1. Pt5Ge (space group C2/m), (110) surface, 4.5 Å film: HSE06 (remark: doubtful: it includes the strain energy of another functional's geometry) surface energy σ 1.58 J/m^2
2. AgNi3SbSn2 (space group #8), (010) facet, t_film = 8.2 Å: HSE06 (remark: doubtful: it includes the strain energy of another functional's geometry) surface energy σ 1.02 J/m^2
3. K2O4RbRe (space group #82): GGA-PBEsol elastic modulus C44 13.18 GPa, VRH Poisson's ratio 0.306, aggregate compressional wave velocity V_P 3.382 km s⁻¹, shear sound speed (polycrystalline) 1.788 km s⁻¹, elastic-constant Debye temperature T_D 222.2 K
4. In8SSe3Te4 (space group #156), neutral sulfur self-interstitial (S(i)), periodic cell with 48 atoms: GGA-PBEsol calculated HOMO-LUMO energy gap ΔE_HL 0.000 eV
5. SSeTlY (space group #186), (11-20) facet, t_film = 6.0 Å: HSE06 surface energy σ 0.60 J/m^2
6. Ac3IO4 (space group #123), tellurium substituting for iodine (Te(I)), 1 in every 4 substituted: r²SCAN+D3(BJ)-ATM net magnetic moment of the simulation cell (spin only) 1 μ_B, maximum local spin moment 0.428 μ_B
7. ScHf2ZrN4 (space group P2/m), S substituting for N (next to 3 Hf, 1 Sc and 2 Zr), 1 in 16: r²SCAN+D3(BJ)-ATM N(E) within ~0.4 eV of E_F 0.278 states/eV per atom
8. AcBr2I (space group Cmcm), (001) surface, 9.5 Å film: HISS electron affinity (EA) 3.08 eV
9. GeSi3 (space group Pmmn), (001) surface, 10.9 Å film, hydrogen-capped: r²SCAN IP 5.05 eV
10. AlKS2 (space group #15): PET-OMat-S (machine-learned potential) atomic volume 27.9 Å³/atom
11. AlHg2KS4 (space group #23): HSEsol+SOC m_e* 0.29 m0
12. CsVAsPS7 (space group P1): TM magnetic moment 0.18 μB per atom
13. CoPtSe4, Ga substituting for Co in a sheet, 1 in 6: HSEsol electron work function 6.08 eV
14. AgAuCoY8 (space group #8): GGA-PBEsol R(589 nm) 53.80 %, index of refraction n for 589 nm light 2.752, 589 nm extinction coefficient 3.122, index of refraction n for 193 nm light 1.127, 193 nm extinction coefficient 1.629
15. ClRhTe (space group #12), nanosheet, 3L: TASK electron affinity (EA) 4.03 eV
16. Al3Fe2Pt (space group #123), (110) facet, t_film = 8.2 Å: SOGGA magnetic moment 0.38 μB per atom
17. Co5Fe2Ti (space group #139): EAM (force field) elastic modulus C44 112.4 GPa, VRH Poisson's ratio 0.354, aggregate compressional wave velocity V_P 5.734 km s⁻¹, shear sound speed (polycrystalline) 2.728 km s⁻¹, elastic-constant Debye temperature T_D 400.6 K
18. 1T-Li2NiO2, (0001) facet, t_film = 9.9 Å: HSE12s electron affinity (EA) 0.93 eV
19. Ca3Rh (space group #62): LDA (remark: doubtful: it includes the strain energy of another functional's geometry) heat of formation -0.32 eV/atom
20. S2Sn (space group #141), iron substituting for tin (Fe(Sn)), 1 in every 8 substituted: HSE06 (remark: doubtful) calculated widest gap in the density of states around E_F 1.334 eV; vs measured: undoped S2Sn (P-3m1): band gap = 2.17 eV
21. Cl6In2RbY (space group #146), neutral chlorine vacancy (V(Cl)) (site 2 of 2), periodic cell with 30 atoms: HSEsol calculated widest gap in the density of states around E_F 2.662 eV, calculated HOMO-LUMO energy gap ΔE_HL 1.086 eV, net magnetic moment of the simulation cell (spin only) 1 μ_B, maximum local spin moment 0.206 μ_B
22. FePdRh (space group #129), (100) facet, t_film = 6.7 Å: GGA-PBEsol electron work function 4.45 eV
23. InGaSe3 (space group P21/m), sheet, 3 layers: GAM hole effective mass (harmonic mean over directions) 0.496 m0
24. Al4InN8Sc3 (space group #6), neutral aluminum vacancy (V(Al)) (site 3 of 4), relative to the pure elements, supercell of 48 atoms: r²SCAN formation energy 9.01 eV
25. Ga5In3S4Se4 (space group #156), bismuth substituting for selenium (Bi(Se)) (site 4 of 4), 1 in every 12 substituted: vdW-DF-C09 (remark: doubtful: it includes the strain energy of another functional's geometry) energy of substitution 2.31 eV
26. orthorhombic LaO4Ta, platinum substituting for tantalum (Pt(Ta)), 1 in every 4 substituted: r²SCAN+rVV10 net magnetic moment of the simulation cell (spin only) 1 μ_B, maximum local spin moment 0.399 μ_B
27. C5MoTiZr3 (space group #8), neutral titanium antisite on the zirconium site (Ti(Zr)) (site 3 of 3), periodic cell with 30 atoms: TASK (remark: doubtful: the cells may differ in a second way, such as a distortion that only some of them made, so their differences needn't come from the stated change) N(E) within ~0.4 eV of E_F 0.178 states/eV per atom
28. LiO6RuScTi (space group #4): r²SCAN mean bond length at the Ti site for 6-fold coordination 1.979 Å, mean bond length at the Ru site for 6-fold coordination 1.990 Å
29. CuLaNiSi2 (space group #129): PET-OMat-S (machine-learned potential) atomic volume 16.6 Å³/atom
30. BaMoN4Sr2 (space group #31), oxygen substituting for nitrogen (O(N)) (site 1 of 3), 1 in every 16 substituted: vdW-DF2 net magnetic moment of the simulation cell (spin only) 0.954 μ_B, maximum local spin moment 0.363 μ_B
31. NbRh (space group P4/mmm), Mn substituting for Nb, 1 in 16: r²SCAN a-axis lattice constant 2.839 Å, lattice constant c 3.834 Å, average bond length at the dopant site (12 nearest neighbors) 2.697 Å, volume change per atom -1.160 %
32. AlCr3Nb2 (space group #166), neutral niobium antisite on the aluminum site (Nb(Al)), periodic cell with 24 atoms: HSE06 N(E) within ~0.4 eV of E_F 0.455 states/eV per atom